Simulation summary

A Si atom occupying a C lattice site (SiC) (site 3 of 3) in Hf₄Ti₄C₅ (R3m) (on 1 of 10 sublattice sites) was studied in r2SCAN, where its unit-cell edge length a equals 6.399 angstrom, its cell parameter along the c axis equals 16.08 angstrom, its ⟨d⟩ from the doped site to its 6 NNs equals 2.490 angstrom and its lattice volume change on a per-atom basis equals 5.422 %.